{"compound": "Ru(0001), with a quarter layer of O in hcp hollows (2×2)", "system": "surface Ru atom (bonded to 9 Ru, and to N of the adsorbate; 1.2 Å below the adsorbate-free surface's top heavy atom) beside intact adsorbed N2H4, coverage 0.99 per nm²", "method": "RPBE ΔSCF on r2SCAN+rVV10 geometries", "core-level Ru 3d5/2 binding energy (from the Fermi level, calibrated to one measured line) [eV]": 279.73, "core-level Ru 3d5/2 binding-energy shift (relative to the substrate's own line) [eV]": -0.27}